Calculated properties

formula; theory; result
tetragonal ZrO2(001)/AlAs(100) heterojunction; r2SCAN+rVV10 with HSE06 band edges; "barrier height for holes going from ZrO2 to AlAs -3.81 eV; barrier height for electrons going from AlAs to ZrO2 -0.101 eV"
Sb2Se3(100)/Si(100) heterojunction; r2SCAN+rVV10 with HSE06 band edges; "barrier height for holes going from Sb2Se3 to Si 0.159 eV; barrier height for electrons going from Si to Sb2Se3 0.384 eV"